First-principles data

SiF₄ on Ir(111) bearing a (2×2) quarter layer of O at fcc sites, undissociated, 0.98 molecules/nm²
functional: rev-vdW-DF2
remark: not checked against measurements
adsorbate binding energy E_b (more negative = stronger binding): -0.25 eV

AlCl₃ on a GaN(101̄0) slab terminated by one OH per top Ga atom and one H per top N atom, undissociated, 1.01 molecules/nm²
functional: RPBE-D3//r2SCAN+rVV10
remark: not checked against measurements; counts from the monomer, though the vapour can be largely dimers; at best metastable, as a reacted form is lower in r2SCAN+rVV10
adsorbate binding energy E_b (more negative = stronger binding): -2.03 eV

AlCl3 adsorbed on bare RuAl(110), coverage 1.00 per nm², intact
functional: vdW-DF2
remark: the same calculation in r2SCAN+rVV10 missed its lab check; counts from the monomer, though the vapour can be largely dimers; at best metastable, as a reacted form is lower in r2SCAN+rVV10
adsorbate binding energy E_b (more negative = stronger binding): -1.47 eV

SiI₄ adsorbate on (021)-oriented C49 TiSi₂ terminated by its Si plane (lattice constants a < c < b)
functional: r2SCAN+rVV10//rev-vdW-DF2
remark: the same calculation in rev-vdW-DF2 missed its lab check; some starts fell apart, so it may be short-lived
adsorption energy ΔE_ads (exothermic negative): -0.61 eV
formation energy referenced to gas-phase HI, SiH₄ and H₂: -3.36 eV

HI adsorbate on the clean (0001) surface of ruthenium, undissociated, 0.99 molecules/nm²
functional: rev-vdW-DF2
remark: the same calculation in r2SCAN+rVV10 missed its lab check; at best metastable, as a reacted form is lower in r2SCAN+rVV10
adsorbate binding energy E_b (more negative = stronger binding): -0.78 eV

SiCl₂I₂* on Si-terminated NiSi₂(111)
functional: RPBE//rev-vdW-DF2
remark: the same calculation in rev-vdW-DF2 missed its lab check
adsorption energy ΔE_ads (exothermic negative): 0.30 eV
formation energy with HCl(g), SiH₄(g), HI(g) and H₂(g) as reference species: -2.19 eV

SiBr₃Cl on Si-terminated tetragonal MoSi₂(112)
functional: rev-vdW-DF2
remark: this method missed its lab check
adsorption energy ΔE_ads (exothermic negative): -0.53 eV
formation energy with HCl(g), SiH₄(g), HBr(g) and H₂(g) as reference species: -3.55 eV

F adsorbed on the clean m-ZrO₂(1̄11) surface, areal density of adsorbates: 0.75 nm⁻²
functional: rev-vdW-DF2//r2SCAN+rVV10
remark: not checked against measurements
adsorbate binding energy E_b (more negative = stronger binding): -3.12 eV
E(adsorbate/surface) − E(surface) − ½E(F₂): -1.94 eV

H₂O on F-passivated α-Al₂O₃(11̄02) with 8.2 terminal and 8.2 bridging F per nm², undissociated, 0.82 molecules/nm²
functional: RPBE-D3//r2SCAN+rVV10
remark: not checked against measurements; the surface is metastable, as it has a lower form; a bond of the surface opens
adsorbate binding energy E_b (more negative = stronger binding): -1.59 eV

AlHF₂ on the Al/Rh-terminated (110) surface of RhAl
functional: rev-vdW-DF2
remark: this method missed its lab check
adsorption energy ΔE_ads (exothermic negative): -2.62 eV
formation energy E_f with respect to solid aluminum and gaseous HF and H₂: -4.83 eV

CoCp(CO)2 adsorbed on Si(111), with one H on each top Si atom, undissociated, 0.87 molecules/nm²
functional: ωB97M-V//r2SCAN+rVV10
remark: not checked against measurements
adsorbate binding energy E_b (more negative = stronger binding): -0.45 eV

PH₃/θ-CuAl₂(001) (Al-terminated)
functional: r2SCAN+rVV10//rev-vdW-DF2
remark: the same calculation in rev-vdW-DF2 missed its lab check
adsorption energy ΔE_ads (exothermic negative): -0.59 eV

O₂ on clean In₀.₅Ga₀.₅As(110), undissociated, 0.69 molecules/nm²
functional: HSE06-D3//r2SCAN+rVV10
remark: the same calculation in r2SCAN+rVV10 missed its lab check; the alloy is an ordered stand-in; a bond of the surface opens
adsorbate binding energy E_b (more negative = stronger binding): -0.74 eV

AlMe3 adsorbed on α-cristobalite SiO2(101) with 4.9 Si-H per nm², undissociated, 0.61 molecules/nm²
functional: CCSD(T)-corrected RPA+rSE//r2SCAN+rVV10
remark: not checked against measurements; counts from the monomer, though the vapour can be largely dimers
adsorbate binding energy E_b (more negative = stronger binding): -0.50 eV

RuCp2 adsorbed on bare AlN(10-10), undissociated, 1.08 molecules/nm²
functional: RPBE-D3//r2SCAN+rVV10
remark: not checked against measurements; partly dissociated, with a bond stretched by over 18%
adsorbate binding energy E_b (more negative = stronger binding): -1.40 eV

adsorbed PH₃ on a bare monoclinic HfO₂ (001) surface, undissociated, 0.95 molecules/nm²
functional: r2SCAN+rVV10
remark: not checked against measurements; the surface is metastable, as it has a lower form
adsorbate binding energy E_b (more negative = stronger binding): -0.96 eV

NH₃ adsorbate on the clean (111) surface of aluminum, undissociated, 0.91 molecules/nm²
functional: RPA@PBEsol//r2SCAN+rVV10
remark: not checked against measurements
adsorbate binding energy E_b (more negative = stronger binding): -0.62 eV

surface-bound O₂ on (210)-oriented HfSi (silicon termination, axial lengths b < c < a)
functional: rev-vdW-DF2
remark: this method missed its lab check; some starts fell apart, so it may be short-lived
adsorption energy ΔE_ads (exothermic negative): -2.86 eV
formation energy w.r.t. H₂O(g) + H₂(g): 1.99 eV

MeOH adsorbed on β-Si3N4(0001) with 6.0 F and 6.0 NH per nm², undissociated, 0.67 molecules/nm²
functional: HSE06-D3//r2SCAN+rVV10
remark: not checked against measurements
adsorbate binding energy E_b (more negative = stronger binding): -0.48 eV

TaCl₅ on clean NiAl(110), undissociated, 1.08 molecules/nm²
functional: r2SCAN+rVV10
remark: this method missed its lab check
adsorbate binding energy E_b (more negative = stronger binding): -1.76 eV

CoCl2 adsorbed on Co/Si-terminated CoSi(100)
functional: r2SCAN+rVV10//rev-vdW-DF2
remark: the same calculation in rev-vdW-DF2 missed its lab check; the slab's lower magnetic state isn't used
adsorption energy ΔE_ads (exothermic negative): -3.44 eV
formation energy E_f with respect to solid cobalt and gaseous HCl and H₂: -2.54 eV

SiH₂Cl₂/CoSi₂(111), clean surface, Si-Co-Si trilayer termination, undissociated, 0.91 molecules/nm²
functional: r2SCAN+rVV10
remark: not checked against measurements; at best metastable, as a reacted form is lower in r2SCAN+rVV10
adsorbate binding energy E_b (more negative = stronger binding): -0.36 eV

cyclo[CH₂CH₂CH₂CHCH](ads) on TaSi₂(101̄2), Si-terminated
functional: RPBE//rev-vdW-DF2
remark: the same calculation in rev-vdW-DF2 missed its lab check
adsorption energy ΔE_ads (exothermic negative): -0.02 eV
formation energy w.r.t. CH₄(g) + H₂(g): 5.35 eV

Ti(NMe2)4 adsorbed on bare Ge(100), with buckled dimers (p(2×2)), undissociated, 0.78 molecules/nm²
functional: HSE06-D3//r2SCAN+rVV10
remark: the same calculation in r2SCAN+rVV10 missed its lab check
adsorbate binding energy E_b (more negative = stronger binding): -2.24 eV